gaseous ZrH3Cl, name: chlorotrihydridozirconium | G0W0@ωB97X-D3(BJ)//ωB97X-D3(BJ) (remark: not checked against measurements) | IE of occupied level 1, numbered from the top with degenerate levels merged 11.2 eV | IE of occupied level 2, numbered from the top with degenerate levels merged 11.7 eV | IE of occupied level 3, numbered from the top with degenerate levels merged 12.6 eV | IE of occupied level 4, numbered from the top with degenerate levels merged 13.4 eV | IE of occupied level 5, numbered from the top with degenerate levels merged 24.8 eV | IE of occupied level 6, numbered from the top with degenerate levels merged 38.3 eV
gaseous V(NH2)2, name: diamidovanadium | G0W0@ωB97X-D3(BJ)//ωB97X-D3(BJ) (remark: not checked against measurements) | IE of occupied level 1, numbered from the top with degenerate levels merged 7.3 eV | IE of occupied level 2, numbered from the top with degenerate levels merged 8.0 eV | IE of occupied level 3, numbered from the top with degenerate levels merged 9.2 eV | IE of occupied level 4, numbered from the top with degenerate levels merged 9.4 eV | IE of occupied level 5, numbered from the top with degenerate levels merged 12.0 eV | IE of occupied level 6, numbered from the top with degenerate levels merged 13.1 eV